r2SCAN predicts that orthorhombic YAlGeO5 (Pbam) has an energy above competing phases of 16 meV/atom and a cohesive energy of 6.22 eV/atom.
r2SCAN predicts that a tetragonal MnCu12Ga3(101) slab (P4/mmm) has a surface energy of 1.66 J/m².
optB86b-vdW gives La2N (R-3m) an energy of formation of -0.97 eV per atom.
r2SCAN gives beta-Bi2Ti4O11 a depth of the self-trapped hole's level of 0.91 eV, a hole self-trapping energy of 0.17 eV and a depth of the level of a hole self-trapped on O of 0.91 eV.
r2SCAN gives tetragonal Zn2SiS4 (I-4) a density of 3.40 g/cm³, an energy above competing phases of 25 meV/atom and a cohesive energy of 3.64 eV/atom.
r2SCAN gives tetragonal La2Ni2In (P4/mbm) a shear modulus of 27 GPa and a Young's modulus of 72 GPa.
r2SCAN with the RPA's correction predicts that a neutral N vacancy in YZrN2 (R-3m) has an energy of a vacancy of N with the RPA's correction of 4.09 eV.
HSEsol gives monoclinic Pb7Ga16CrTe16Se16 (C2) a density of 6.13 g/cm³ and an energy above competing phases of 40 meV/atom.
r2SCAN+rVV10 predicts that orthorhombic BaMn2O4 (Pbcm) has a volume of 13.0 Å³ per atom.
r2SCAN+rVV10 gives tetragonal Ba2HfS4 (I4/mmm) a bulk modulus of 64 GPa.
r2SCAN predicts that a monoclinic ScTaO4(010) slab (C2/c) has a semilocal electron affinity of 4.15 eV and a semilocal ionisation energy of 8.41 eV.
r2SCAN predicts that a rhombohedral Ta11NbN12(10-10) slab (R32) has a surface energy of 3.38 J/m².
r2SCAN-L gives δ′-SrSiO3 (P21/c) (element: Si) a change of ²⁹Si's mean shielding with volume of 0.11 ppm per % and a largest span of ²⁹Si's shielding of 120 ppm.
r2SCAN predicts that an A15 Zr3Sn(111) slab (Pm-3n) has a surface energy of 1.60 J/m².
r2SCAN+rVV10 gives monoclinic Ag2CdSiSe3S (Cm) a net moment of 0.00 μB per atom.
QSGW predicts that trigonal Mg3BiSb (P3m1) has a least direct gap by QSGW of 1.34 eV.
r2SCAN+rVV10 gives monoclinic CaSi2O5 a net moment of 0.00 μB per atom.
DD-RSH-CAM gives orthorhombic SrAl2SiO3N2 (P212121) a computed band gap by DD-RSH-CAM of 6.76 eV.
r2SCAN+rVV10 gives rhombohedral SrCeN2 (R-3m) a bulk modulus of 128 GPa.
r2SCAN+rVV10 gives monoclinic KC3O4N3 (C2/m) a bulk modulus of 29 GPa.
RPBE predicts that a tetragonal ZrCuZn5(001) slab (P4/mmm) has an adsorption energy of H by RPBE of -0.11 eV, an adsorption energy of OH by RPBE of -0.37 eV and an adsorption energy of H less that of OH by RPBE of 0.26 eV.
r2SCAN+rVV10 predicts that LuTc2 Laves phase has a bulk modulus of 195 GPa.
r2SCAN predicts that cubic ordered CdTe0.875S0.125 (F-43m) has a density of 5.59 g/cm³, an energy above competing phases of 19 meV/atom and a cohesive energy of 2.29 eV/atom.
r2SCAN+U predicts that grattarolaite (Fe3O3(PO4)) has a net moment of 0.00 μB per atom.